At the r²SCAN level, a free-standing (100) nanofilm (thickness 1.95 nm) of OsAl (space group Pm$\bar{3}$m) (13 atomic layers, both faces Al-terminated, 300 K, current along [010]) (remark: not checked against measurements) shows a ballistic conductance per width G/W at -0.2 eV relative to the Fermi level of 28.7 G₀/nm, a ballistic conductance per width G/W at -0.1 eV relative to the Fermi level of 27.7 G₀/nm, a ballistic conductance per width G/W at +0.1 eV relative to the Fermi level of 23.6 G₀/nm and a ballistic conductance per width G/W at +0.2 eV relative to the Fermi level of 20.9 G₀/nm.
According to collision-limit rate theory on ωB97M-V//ωB97X-D3(BJ), the gas-phase formation of In(C$_2$H$_5$)$_3$ and Zn(C$_2$H$_5$)Cl from In(C$_2$H$_5$)$_2$Cl and Zn(C$_2$H$_5$)$_2$ via ligand exchange (remark: not checked against measurements; no saddle was found, and the real rate may be far lower) has a decadic logarithm of an upper limit on the probability that a collision results in reaction at 100 °C in the high-pressure limit of -1.5, a decadic logarithm of an upper limit on the probability that a collision results in reaction at 200 °C in the high-pressure limit of -1.4, a decadic logarithm of an upper limit on the probability that a collision results in reaction at 300 °C in the high-pressure limit of -1.3 and a decadic logarithm of an upper limit on the probability that a collision results in reaction at 400 °C in the high-pressure limit of -1.3.
At the HSE06 on r²SCAN geometries level, heavily magnesium-doped 4H-SiC (P6_3mc) with 1.56% silicon-site substitution (7.6×10²⁰ cm⁻³) (periodic array of neutral dopants, site beside 4 C (quasi-cubic), at the undoped r2SCAN lattice, site symmetry 3m, no spin-orbit coupling) (remark: not checked against measurements; another form is close in energy, and other methods may prefer it) shows a shift of the lowest minority-spin VBM-derived level upon doping of -0.081 eV, a spectral weight of the lowest sublevel of the split VB edge for minority spin of 82 %, a doping-induced valence-band-edge shift ΔE$_v$ for the second-lowest split component (minority spin) of 0.875 eV and a spectral weight of the second-lowest VBM-derived level (minority spin) of 16 %.
At the HSE06 level, the carbon-lithium pair (C$_\text{O}$–Li$_\text{i}$) in monoclinic HfO$_2$ (charge 0, spin 1/2, on the O site with 4 Hf at a mean 2.20 Å, about C1 symmetry, nucleus: O with 4 Hf at 2.15 to 2.22 Å, 2.71 Å from the atom with the most spin) shows a local p-channel spin population (PAW-sphere projection) of 0.015 electrons.
According to harmonic transition-state theory on rev-vdW-DF2, the surface step MoBr$_4$* + Al* → MoBr$_3$* + AlBr* on an Mo(110) slab carrying 14.3 preadsorbed Al atoms per nm² (1.12 nm² cell) (remark: this method missed its lab check on clean surfaces' barriers; it may split as it lands; may be too fast, as any rise to the separated fragments isn't counted) has a log10(k$_f$/s⁻¹) at 200 °C, per site at unit coverages of 8.5, a log10(k$_f$/s⁻¹) at 300 °C, per site at unit coverages of 9.3 and a log10(k$_f$/s⁻¹) at 400 °C, per site at unit coverages of 9.8.
According to r²SCAN+rVV10, the ligand transfer F* + GeCl4 → Cl* + GeFCl3, which hands Cl to a top Al atom (originally bonded to 4 F and 2 O) on glassy AlOF (1.39 nm² cell) (remark: one site of one small amorphous model; the starting site has a lower form) has a chlorine-aluminum distance in the transition-state geometry, for the bond that forms of 2.78 Å, a germanium-fluorine distance in the transition-state geometry, for the bond that forms of 1.91 Å, a Ge-Cl separation at the saddle point (bond broken in the reaction) of 2.52 Å, a F-Al separation at the saddle point (bond broken in the reaction) of 3.62 Å and a lower bound on the magnitude of the transition-state imaginary frequency of 60 1/cm.
According to r²SCAN, an O vacancy near the amorphous SiO$_2$/β-Ga$_2$O$_3$($\bar{2}$01) interface (0.9 Å into the β-Ga2O3 from interface 2, at a site bonded to 3 Ga) (remark: one site in one model; not converged with the cell's size; the same calculation in HSE06 missed its lab check) has a (+2/0) charge transition level above the VBM of β-Ga$_2$O$_3$ of 1.47 eV.
According to HSE06 ΔSCF on r²SCAN+rVV10 geometries, a C atom (in C9H17N2Zr; bonded to 3 H and N; one of 4 alike) of the adsorbed product of the step O-H* + ZrCp(NMe2)3 → O-Zr(C5H5)(NMe2)2* + HNMe2 on ZnO(0001) (wurtzite, hydroxylated, 5.6 bridging OH/nm²) (coverage 0.92 per nm²) (remark: its lab check passed, but had no case like this; the slab has an unscreened polarization field; the slab's own field lowers the top's lines by roughly 0.2 eV against the substrate's; the product may have lower forms) has a binding energy E$_b$ of the carbon 1s level with respect to the vacuum level of the surface without adsorbates (calibrated to one measured line) of 288.23 eV.
According to r²SCAN+rVV10, the band of the bend of OH bonded to two Al (mixed with the Si-O stretch of O bonded to two Al and Si; the 2nd highest in wavenumber of 3 such; one mode per cell) at the reacting site before the step O-SiMe3* + AlMe3 → O-AlMe2* + SiMe4 (earlier: SiMe3(NMe2) binds at O-H and loses NMe2 as HNMe2) on hydroxylated alpha-Al$_2$O$_3$ (0001) carrying 15.3 × 10¹⁴ bridging OH/cm² (1.4 nm² cell) (remark: such values missed their lab check in r2SCAN+rVV10) has a harmonic frequency of 903 1/cm.
According to HSE06 on r²SCAN geometries, an In atom (bonded to 5 O at 2.10 to 2.31 Å) in amorphous In-Ga-Zn oxide (In:Ga:Zn = 3:2:1) (defect-free, quenched sample 5) (remark: such values missed their lab check, which had only other elements; a learned potential made the glass) has a ¹¹⁵In quadrupole coupling C_Q (eQV_zz/h) of -179 MHz.
At the r²SCAN+rVV10 level, a free-standing (210) slab of antipolar orthorhombic (Pbca) ZrO$_2$ with 8 cation layers (indexed on a 10.1 × 5.3 × 5.1 Å cell, with 6 H2O taken up on each face per 74 Å² cell) (remark: not checked against measurements; sensitive to the arrangement of H; the k-mesh can miss a band edge) shows a mean ionization potential (IP) of the top and bottom surfaces of 6.39 eV, an electron affinity averaged over both surfaces of 1.97 eV and a computed electronic band gap (counting any surface states) of 4.42 eV.
According to TASK, the C interstitial near the Al$_2$O$_3$/4H-SiC(0001) interface (1.7 Å into the 4H-SiC from interface 2, the C face, (000-1), of 4H-SiC against Al2O3, bonded to 2 C at charge +2, bonded to 2 C + 1 Si at charge -2) (remark: one site in one model; a metastable level in HSE06; includes a wider rearrangement of the stack; the defect moves or rebonds away from this site; not converged with the cell's size; the same calculation in HSE06 missed its lab check) has a (+2/+1) charge transition level above the VBM of 4H-SiC of 1.09 eV and a (+1/0) charge transition level above the VBM of 4H-SiC of 1.13 eV.
At the r²SCAN+rVV10 level, MeSH adsorbed on Si(111), with one H on each top Si atom (coverage 0.87 per nm², intact) (remark: not checked against measurements) shows an adsorption energy (negative if bound) of -0.20 eV.
At the harmonic transition-state theory on rev-vdW-DF2 level, SiF$_2$CH$_3$(a) → CH$_3$(a) + SiF$_2$(a) on the platinum (111) surface (remark: this method missed its lab check on barriers) shows a base-10 logarithm of the forward reaction rate constant in s⁻¹ at 200 °C of 7.3, a base-10 logarithm of the forward reaction rate constant in s⁻¹ at 300 °C of 8.2, a base-10 logarithm of the forward reaction rate constant in s⁻¹ at 400 °C of 8.8 and a log10(k$_{rev}$/s⁻¹) at 300 °C, per site at unit coverages of 4.3.
At the ωB97X-D3(BJ) level, the reactant complex of the gas-phase abstraction Rh(Me-amd)(CO)2 + F → Rh(CH3NC(CH2)NCH3)(CO)2 + HF (doublet; Me-amd: N,N'-dimethylacetamidinate) shows a length of the C–H bond that is cleaved in the reaction of 1.10 Å, a C-H Mayer bond order (bond broken by the reaction) of 0.93, a F–H distance (bond formed in the reaction) of 2.99 Å and a F-H Mayer bond order (bond formed by the reaction) of 0.00.
At the PBEsol on HSE06 geometries level, an O vacancy with added 2 H (charge +2; 1.7 Å into the amorphous InGaZnO4 from the interface; nearest its centre are H at 1.4 Å, O at 1.6 Å and Zn at 2.1 Å) in a stack of amorphous Al2O3 on amorphous InGaZnO4 (remark: atoms' shifts narrowly missed their lab check; one small model of the interface) shows a defect-induced initial-state O 1s core-level shift for one atom 3.5 Å from the defect center of 0.86 eV, a defect-induced initial-state O 1s core-level shift for one atom 3.6 Å from the defect center of 0.52 eV, a defect-induced initial-state Ga 2p core-level shift for one atom 3.6 Å from the defect center of 0.46 eV, a defect-induced initial-state O 1s core-level shift for one atom 3.7 Å from the defect center of 1.89 eV, a defect-induced initial-state O 1s core-level shift for one atom 3.8 Å from the defect center of 0.81 eV and a defect-induced initial-state O 1s core-level shift for one atom 3.9 Å from the defect center of 0.94 eV.